HSE06+BSE run on rhombohedral CsK2InCl6 (R3, #146), +2% isotropic strain within the (0001) plane finished: exciton binding energy (lowest direct state) = 2.003 eV, excitation energy of the lowest-lying bright excitonic state = 3.714 eV, RI at 589 nm (incl. excitons) = 1.732
G0W0+BSE run on K2NiF4-type barium orthostannate, [100] axis strained uniaxially by +4.5% finished: exciton binding energy (lowest direct state) = 0.521 eV, excitation energy of the lowest-lying bright excitonic state = 4.666 eV, RI at 589 nm (incl. excitons) = 2.021
HSE06+BSE run on hexagonal RbY2InS4 (P-6m2, #187), +1% isotropic strain within the (11-20) plane finished: exciton binding energy (lowest direct state) = 0.414 eV, excitation energy of the lowest-lying bright excitonic state = 2.655 eV, RI at 589 nm (incl. excitons) = 2.820
HSE06+BSE run on monoclinic CsHS (cesium hydrosulfide) (P2_1/m, #11), in the CsHSe lattice finished: exciton binding energy (lowest direct state) = 1.231 eV, excitation energy of the lowest-lying bright excitonic state = 2.814 eV, RI at 589 nm (incl. excitons) = 1.891
HSE06+BSE run on Ca2HgO3 (R-3m) finished: exciton binding energy (lowest direct state) = 1.146 eV, excitation energy of the lowest-lying bright excitonic state = 3.196 eV, RI at 589 nm (incl. excitons) = 2.122
HSE06+BSE run on rhombohedral LaAlB2O6 (R-3, #148) (remark: doubtful) finished: exciton binding energy (lowest direct state) = 1.407 eV, excitation energy of the lowest-lying bright excitonic state = 6.166 eV, RI at 589 nm (incl. excitons) = 1.808
HSE06+BSE run on monoclinic SrGeNb2O8 (C2/m, #12), (001) biaxial strain, ε∥ = -3%, ε⊥ = 0 finished: exciton binding energy (lowest direct state) = 1.230 eV, excitation energy of the lowest-lying bright excitonic state = 4.832 eV, RI at 589 nm (incl. excitons) = 1.950
HSE06+BSE run on h-BN (P63/mmc), -0.5% uniaxial strain along [11-20] finished: exciton binding energy (lowest direct state) = 0.810 eV, excitation energy of the lowest-lying bright excitonic state = 5.213 eV, RI at 589 nm (incl. excitons) = 2.185; vs experiment: unstrained BN (3-coordinated, P63/mmc): refractive index = 1.952 (at 589 nm, mean over crystal directions); unstrained BN (hBN, P63/mmc): exciton binding energy = 149 meV (single crystal, optical absorption and cathodoluminescence)
HSE06+BSE run on orthorhombic CS2 (carbon disulfide) (Cmce, #64) finished: exciton binding energy (lowest direct state) = 2.968 eV, excitation energy of the lowest-lying bright excitonic state = 3.384 eV
HSE06+BSE run on monoclinic KNa2TlBrCl3 (Pm, #6) finished: exciton binding energy (lowest direct state) = 0.769 eV, excitation energy of the lowest-lying bright excitonic state = 3.890 eV, RI at 589 nm (incl. excitons) = 2.000
G0W0+BSE run on monoclinic CaSbO2Cl (P2_1/m, #11), -2% isotropic strain within the (001) plane finished: exciton binding energy (lowest direct state) = 0.714 eV, excitation energy of the lowest-lying bright excitonic state = 5.228 eV, RI at 589 nm (incl. excitons) = 2.049
HSE06+BSE run on tetragonal SrSeO4 (strontium selenate) (I4_1/a, #88), (001) biaxial strain, ε∥ = -2.25%, ε⊥ = 0 finished: exciton binding energy (lowest direct state) = 1.688 eV, RI at 589 nm (incl. excitons) = 1.823